First-principles data

formula  symmetry  system  method  mean linear thermal expansion coefficient from 300 to 800 K by molecular dynamics with a universal interatomic potential [ppm/K]
tetragonal BiSn2Te2  I4/mmm  temperature: 800  PET-MAD, by classical dynamics  22.6